Calculated properties

Sc2Pb4NbBiO12 [Pmm2]; SevenNet-0 (machine-learned potential) (remark: doubtful: the cell and its end members may not have kept one structure); energy of mixing from ScPb2NbO6 and ScPb2BiO6 in the Amm2 structure: 9.264 meV/atom